Simulation summary

LDA run on Fe3Co2Ni (P4/mmm), +3% uniaxial strain along [001] (remark: doubtful: the average over energy may be far from the value at the Fermi level itself, and can even change the other way) finished: D(E) averaged from about 0.2 eV below to about 0.2 eV above E_F = 1.207 states/eV per atom, spin polarisation near the Fermi level = -73.91 %
PBEsol run on rock-salt ZrC (Fm-3m) finished: D(E) averaged from about 0.2 eV below to about 0.2 eV above E_F = 0.153 states/eV per atom, Fermi-surface average of v_F = 5.637 10⁵ m/s